First-principles data

2×1-reconstructed Si(001) with all other surface sites terminated by H, reaction Ge2H5* + H* → GeH2* + GeH4(g) (elimination from an adsorbed fragment; the group's GeH3 leaves with the other site's H, and its Ge atom bonds to that site) at the two atoms of one dimer (Si-Ge2H5 and Si-H), lateral cell size 2.36 nm² | r2SCAN+rVV10 (remark: other bonds change too) | zero-point energy correction to ΔE, products separated -0.08 eV